tetragonal MgCdZn2O4 (100) [I-4m2, no. 119], 4.4 Å slab by r2SCAN+D3(BJ) → conduction band minimum below the vacuum level 3.60 eV
trigonal La3N2S (11-20) [P-3m1, no. 164], 7.6 Å slab by hybrid DFT (HSE06) → workfunction 2.64 eV
rhombohedral CdCoC2O6 [R-3, no. 148], V_Co^× defect, supercell of 40 atoms by DFT (PBEsol) → average outward movement of the atoms coordinating the defect site 0.198 Å, largest atomic shift in the host crystal 0.338 Å
tetragonal MgAg2SiS4 (100) [I-42m, no. 121], 13.7 Å slab by r2SCAN+D3(BJ) → ionisation energy 6.49 eV
hexagonal ScNbC2 (11-20) [P63/mmc, no. 194], 8.0 Å slab by BLYP → N(E) within ~0.2 eV of EF 0.513 states/eV per atom
tetragonal InAl2P2Sb [I-4m2, no. 119] by PET-OMAD-S (machine-learned potential) (remark: without LO-TO splitting) → highest Γ-point phonon frequency 388 1/cm
IrNi5 [Cm], (010) surface, 5.1 Å film by DFT (r2SCAN) → N(E) within ~0.2 eV of EF 0.949 states/eV per atom, spin polarization around the Fermi energy -70.01 %, maximum site-projected spin moment 1.054 μ_B
orthorhombic CaSiO3 [Cmcm, no. 63] by hybrid DFT (HSE06) → electron effective mass m* 0.67 m_e